Computed values

## InP (F-43m), ordered alloy with Si on 1 of 8 In sites, neutral In7SiP8 cell of symmetry F-43m, in tension along [111], other stresses relaxed
HSE06 on r2SCAN geometries results
remark: not checked against measurements; earlier instabilities weren't tested
ideal tensile strength estimated at the r2SCAN peak strain: 11.5 GPa

## Ag substituting for Cu at the Σ5 (210)[001] symmetric tilt grain boundary in fcc Cu, one Ag atom per 0.14 nm² of boundary, pulled along its normal at 0 K with the lateral lattice held, 30-site bicrystal 3.6 Å across at its narrowest with boundaries 12 Å apart
RPBE results
remark: not checked against measurements; usually a few % past an instability
theoretical strength σth (maximum normal stress in tension): 11.3 GPa